An In atom (bonded to 5 O and 1 H; to 5 O without the defect; 2.18 Å from the defect) at an O vacancy with one H 2.8 Å away (charge -1; as H on metal; the missing O was bonded to 3 In; the metals nearest to the vacant site are In at 1.5 Å, In at 1.9 Å, In at 2.3 Å, In at 2.8 Å and In at 3.4 Å) in amorphous ternary oxide containing indium and zinc in a mole ratio of 5 to 1 was studied in LAK on r2SCAN geometries (remark: such values missed their lab check, which had only other elements; a learned potential made the glass; metals trap two of the electrons, and in HSE06 such forms are almost never as stable as charge +1), where its quadrupole coupling constant C_Q of ¹¹⁵In equals 191 MHz.
An In atom (bonded to 6 O; 2.82 Å from the defect) at interstitial H (charge -1; as H on metal; nearest metals In at 1.7 Å, Ga at 2.6 Å, In at 2.8 Å, In at 3.0 Å and In at 3.4 Å) in amorphous ternary oxide containing indium and gallium in a mole ratio of 2 to 1 was studied in HSE06 on r2SCAN geometries (remark: such values missed their lab check, which had only other elements; a learned potential made the glass; usually not the lowest form at this charge; includes a lasting rearrangement of the glass), where its quadrupole coupling constant C_Q of ¹¹⁵In equals -189 MHz.
An In atom (bonded to 5 O; 3.96 Å from the defect) at interstitial H (charge -1; as H on metal; nearest metals Zn at 1.6 Å, Zn at 2.4 Å, In at 2.7 Å, In at 3.3 Å and In at 3.4 Å) in amorphous ternary oxide containing indium and zinc in a mole ratio of 2 to 1 was studied in r²SCAN (remark: such values missed their lab check, which had only other elements; a learned potential made the glass; usually not the lowest form at this charge), where its quadrupole coupling constant C_Q of ¹¹⁵In equals -230 MHz and its quadrupole asymmetry parameter η equals 0.67.
Within LAK on r2SCAN geometries, an In atom (bonded to 6 O; 2.81 Å from the defect) at interstitial H (charge -1; as a hydroxyl; nearest metals Ga at 2.6 Å, In at 2.7 Å, In at 2.8 Å, In at 3.0 Å and In at 3.4 Å) in a-In–Ga–Zn–O with cation ratio In:Ga:Zn = 3:2:1 (remark: such values missed their lab check, which had only other elements; a learned potential made the glass; it may ionize in a larger cell; metals trap two of the electrons, and in HSE06 such forms are almost never as stable as charge +1) is found to have a quadrupole coupling constant C_Q of ¹¹⁵In of 247 MHz.
Within r²SCAN, an In atom (bonded to 5 O; to 6 O without the defect; 2.65 Å from the defect) at an O vacancy with one H 2.7 Å away (charge -1; as H on metal; the missing O was bonded to 1 Ga and 2 Zn; the metals nearest to the vacant site are Ga at 1.4 Å, Zn at 1.8 Å, Ga at 2.9 Å, Zn at 3.4 Å and Ga at 3.7 Å) in low-density a-InGaZnO4 model with ρ = 5.53 g·cm⁻³ (remark: such values missed their lab check, which had only other elements; a learned potential made the glass; metals trap two of the electrons, and in HSE06 such forms are almost never as stable as charge +1) is found to have a quadrupole coupling constant C_Q of ¹¹⁵In of -302 MHz and a quadrupole asymmetry parameter η of 0.53.
An In atom (bonded to 5 O; 3.24 Å from the defect) at an O vacancy holding one H (charge +1; as H on metal; the missing O was bonded to 1 In, 1 Ga and 1 Zn; nearest metals In at 1.7 Å, Zn at 2.1 Å, Ga at 2.4 Å, In at 3.2 Å and In at 3.4 Å) in a-In–Ga–Zn–O with cation ratio In:Ga:Zn = 2:3:1 was studied in HSE06 on r2SCAN geometries (remark: such values missed their lab check, which had only other elements; a learned potential made the glass; includes a lasting rearrangement of the glass), where its quadrupole coupling constant C_Q of ¹¹⁵In equals -140 MHz.